Computed values

formula  system  theory  remark  energy relative to the start at s = 2.11 Å [meV per 5-atom cell]  energy relative to the start at s = 2.4 Å [meV per 5-atom cell]
an α-In2Se3-type monolayer of In2S3  at +4% biaxial strain, uniform polarization reversal at fixed lattice, starting with the fourfold metal below and sixfold above, s is the path length over all atoms  r2SCAN+rVV10  not checked against measurements  82.5  83.4